Calculated properties

Crystal, Space group, Method, Result
NiRh4Zn2Ge, P4/mmm, r2SCAN, real relative permittivity (n² − k²) at 633 nm -0.34; imaginary permittivity ε″ at 633 nm 27
LaCoIrGe2, I-4m2, r2SCAN, net magnetic moment μ 0.0 μB per atom
RbHf2Br9, P2/c, r2SCAN+rVV10, C44 7.6 GPa; C55 12.3 GPa; C66 6.6 GPa; C15 2.1 GPa; C25 0.0 GPa; C35 2.1 GPa
Sr4Ag2N, I4/mmm, r2SCAN, N(E_F) 0.44 per eV per atom
VMn2Co5, I4/mmm, r2SCAN, N_3d(E_F) of V in states/(eV·V atom) 1.28; N_3d(E_F) of Mn in states/(eV·Mn atom) 0.28; N_3d(E_F) of Co in states/(eV·Co atom) 0.44
Y3ScO6, Ia-3, r2SCAN, number of 4d electrons per yttrium atom in filled states 1.2; normalized first moment of the occupied Y 4d projected density of states about the VBM -2.00 eV; number of 3d electrons per scandium atom in filled states 1.1; normalized first moment of the occupied Sc 3d projected density of states about the VBM -1.97 eV; number of 2p electrons per oxygen atom in filled states 5.0; normalized first moment of the occupied O 2p projected density of states about the VBM -1.45 eV
ZrTiPdAg, P4mm, r2SCAN, main component V_zz of the EFG tensor at Ag -6.57 ×10²¹ V/m²; η of the EFG at Ag 0.00
InIrS, Pmn21, r2SCAN+SOC, VB spin splitting 30 meV; linear spin-splitting coefficient for holes 0.13 eV Å; spin splitting of the conduction band 23 meV; linear spin-splitting coefficient of the conduction band 0.39 eV Å